Simulation summary

orthorhombic MoO$_{12}$W$_{3}$ (Pmm2), +3% uniaxial strain along [001], other dimensions held
functional: DFT-PBEsol
avg. NN distance r$_{NN}$: 1.824 Å
minimum first-shell distance around Mo: 1.712 Å
longest Mo–neighbour distance in the first coordination sphere: 1.897 Å

Ga2AlSb3 (Imm2), +1% uniaxial strain along [100]
functional: DFT-PBE
lattice parameter a: 4.457 Å
b lattice parameter: 13.19 Å
lattice constant c: 6.173 Å
density: 4.866 g/cm³
avg. NN distance r$_{NN}$: 2.691 Å
minimum first-shell distance around Al: 2.699 Å